At the r²SCAN level, a molybdenum substitutional on chromium in CrPd3Au2 (C2/m) (1 out of 6) (remark: not the ground state; doubtful) shows a substitutional energy of 0.44 eV. According to MACE-MPA-0 (machine-learned potential), Co substituting for Cu in La2AuCu2 (P4/mbm) (1 in 12) has a substitutional energy of 0.05 eV. According to GGA-PBEsol, a potassium substitutional on cesium in CsBF4 (Pnma) (1 out of 4) has a substitutional energy of 0.24 eV. At the LDA level, a niobium substitutional on silicon in A15 Cr3Si (1 out of 8) (remark: doubtful: it includes the strain energy of another functional's geometry) shows a substitutional energy of 3.45 eV. At the optB88-vdW level, Hg substituting for Cd (site 1 of 2) in MgCd2Zn3O6 (Pm) (1 in 4) (remark: doubtful: it includes the strain energy of another functional's geometry) shows a substitutional energy of 1.80 eV. At the TM level, a tin substitutional on indium (site 2 of 2) in Ti4AuIn3 (P4/mmm) (1 out of 12) (remark: doubtful: it includes the strain energy of another functional's geometry) shows a substitutional energy of -0.37 eV. At the r²SCAN level, a phosphorus substitutional on oxygen (next to 2 Ta) in Ba2TaRuO6 (P4/mmm) (1 out of 24) shows a substitutional energy of 8.20 eV. According to r2SCAN+D3(BJ), a germanium substitutional on antimony (site 4 of 6) in ordered In0.625Al0.375Sb (Amm2) (1 out of 16) (remark: doubtful: it includes the strain energy of another functional's geometry) has a substitutional energy of 0.90 eV. According to HSE06, a molybdenum substitutional on palladium in C11b Ti2Pd (1 out of 9) (remark: doubtful) has a substitutional energy of 1.29 eV. At the HSE06 level, an aluminum substitutional on gallium (site 1 of 4) in ordered GaP0.75As0.25 (Pm) (1 out of 16) (remark: doubtful: it includes the strain energy of another functional's geometry) shows a substitutional energy of -0.16 eV. At the r²SCAN level, a phosphorus substitutional on oxygen (next to 3 Mg and 1 Ti) in inverse spinel Mg2TiO4 (Imma) (1 out of 16) (remark: doubtful: it includes the strain energy of another functional's geometry) shows a substitutional energy of 8.12 eV. At the MACE-MPA-0 (machine-learned potential) level, a sulfur substitutional on bromine in RbZn2BO3Br2 (R32) (1 out of 8) shows a substitutional energy of 2.56 eV. According to GGA-PBEsol, As substituting for Te (site 1 of 5) in MgCd5SeTe5 (Pm) (1 in 10) has a substitutional energy of 1.41 eV. According to HSE06, a phosphorus substitutional on carbon (next to 4 Si) in ordered Ge1.5Si5.5C (P1) (1 out of 4) (remark: doubtful: the cell isn't fully relaxed) has a substitutional energy of -1.46 eV. At the r²SCAN level, an aluminum substitutional on gallium in MgPt5Ga (P4/mmm) (1 out of 4) shows a substitutional energy of -0.72 eV. At the rev-vdW-DF2 level, a bromine substitutional on tellurium in La2BiTe (R-3m) (1 out of 7) (remark: doubtful: it includes the strain energy of another functional's geometry) shows a substitutional energy of 0.19 eV.